Simulation summary

We ran r2SCAN on HSE06 geometries on C on Si's site next to Sc on Si's site in 4H-SiC (P63mc) (4H polytype, charge 0, spin 1/2, on the hexagonal site of Si and the quasi-cubic site of Si, about Cs symmetry, nucleus: Si with 4 C at 1.87 to 1.89 Å, 1.87 Å from the atom with the most spin) (remark: the isotropic part lacks core polarization) and found that its A_iso(²⁹Si) is 29.7 MHz and its ²⁹Si anisotropic hyperfine parameter b (with A∥ = a + 2b) is 0.58 MHz.